Calculated properties

| Compound | System | Method | Remark | Result |
|---|---|---|---|---|
| wurtzite-type ZnO with sodium substituted on 16.7% and gallium on 16.7% of the cation sites | unstressed, disorder represented by a single Zn$_{32}$Na$_{8}$Ga$_{8}$O$_{48}$ quasirandom cell | HSE06 | not checked against measurements | static permittivity perpendicular to c (at fixed strain) 8.55; static permittivity along c (at fixed strain) 8.98 |
| a-InGaZnO$_{4}$ (cooling rate 270 K/ps) | O atom (neighbours Ga at 1.83 Å (which has 4 O), In at 2.10 Å (5 O), In at 2.30 Å (5 O)), quenched sample no. 3, free of defects | r²SCAN | not checked against measurements; a learned potential made the glass | initial-state O 1s binding-energy shift (relative to its element's mean in the defect-free film) -0.15 eV |